DFT results

3C-silicon carbide [F-43m], Er<sub>Si</sub>, charge -1; DFT-PBEsol (remark: from a small supercell, whose images affect the defect strongly); direction-independent on-site spring constant k of erbium: 22.8 eV/Å²
2H-MoSe2 [P63/mmc], C on Se's site; r2SCAN+rVV10 with HSE06 band edges; ZPL for capture of a valence-band hole (initial charge state -1): 0.82 eV; Franck–Condon shift for hole capture at charge -1: 0.06 eV; 300 K emission peak width (FWHM) for capture of a VBM hole by the -1 charge state: 0.13 eV